Computed values

## transition state for the gas-phase addition reaction WOCl₄ + HI → W(OH)Cl₄I, reaction path with spin multiplicity 1
ωB97X-D3(BJ) results
interatomic distance R(H-I) of the cleaving bond: 1.82 angstrom
Mayer bond order of the breaking H–I bond: 0.62
incipient W–I bond distance: 2.92 angstrom
BO_Mayer(W–I) of the forming bond: 0.60
incipient H–O bond distance: 1.32 angstrom
BO_Mayer(H–O) of the forming bond: 0.31

## transition state of the gas-phase reaction HfI4 + cyclo[NHSiH2NHSiH2] → Hf(cyclo[NSiH2NHSiH2])I3 + HI, singlet path; second reactant: a molecular model of a silazane ring of two Si; surface modeled: silicon nitride
ωB97X-D3(BJ) results
incipient H–I bond distance: 1.69 angstrom
BO_Mayer(H–I) of the forming bond: 0.78

## transition state for protolytic elimination of HI from TiI₄ + (CH₃)₂NNH₂ to form Ti(CH₃N(CH₃)NH)I3 in the gas phase, reaction path with spin multiplicity 1
ωB97X-D3(BJ) results
incipient H–I bond distance: 2.13 angstrom
BO_Mayer(H–I) of the forming bond: 0.49

## intermediate in the homogeneous gas-phase conversion of MoO₂I₂ and N₂H₄ into MoO₂(NH₂NH)I and HI via protolysis, singlet state, with the old H-N and the new Mo-N as its only reacting bonds
ωB97X-D3(BJ) results
r(H–I) for the bond made in the reaction: 2.28 angstrom
H-I Mayer bond order (bond formed by the reaction): 0.30